Formula; System; Method; Remark; Site-projected s spin magnetisation (PAW sphere) [electrons]; p-electron spin moment of the atom within its PAW sphere [electrons]; Spin-up minus spin-down d occupation in the atom's PAW sphere [electrons]
a-InGaZnO4; "Zn atom (neighbours O at 1.86 and 1.92 Å; nearest metal Ga at 2.70 Å; 1.83 Å from the defect) with the most spin in its sphere at an O vacancy (charge +1; the missing O was bonded to 1 Ga and 2 Zn; nearest metals Zn at 1.8 Å, Ga at 1.8 Å, Zn at 2.3 Å, Zn at 2.6 Å and Zn at 3.2 Å)"; LAK on r²SCAN geometries; "a learned potential made the glass; it may ionize in a larger cell; this form is never the stable one in HSE06"; 0.075; 0.061; 0.009